First-principles data

* SiMe3Cl adsorbed on bare Si(100), with buckled dimers (p(2×2)), undissociated, 0.85 molecules/nm²: HSE06-D3//r2SCAN+rVV10 (remark: the same calculation in r2SCAN+rVV10 missed its lab check; at best metastable, as a reacted form is lower in r2SCAN+rVV10) adsorption energy (negative if bound) -0.83 eV
* methyl-terminated OSG (SiCOH) with Me/Si ≈ 0.67 (Si₂₇C₁₈O₄₅H₅₄ cell), one Ne atom, at the transition state in the bottleneck of one simulation cell, centered 2.07 Å from the nearest atom of the unperturbed glass, shortest contact Ne···H 2.48 Å: r2SCAN+rVV10 (remark: the glass is a bond-switching model) harmonic wavenumber of the guest with the glass held still (highest mode) 150 cm-1, harmonic wavenumber of the guest with the glass held still (2nd highest mode) 30 cm-1